Within DFT-HSE06, Ta in an interstitial position in GaAl3P4 (P-43m, cubic) (an ordered alloy) is found to have a nearest-neighbour Ta–Ga distance, charge state +2 of 2.60 angstrom, a nearest-neighbour Ta–Ga distance, charge state +1 of 2.50 angstrom, a nearest-neighbour Ta–Ga distance, charge state 0 of 2.50 angstrom and a nearest-neighbour Ta–Ga distance, charge state -1 of 2.50 angstrom.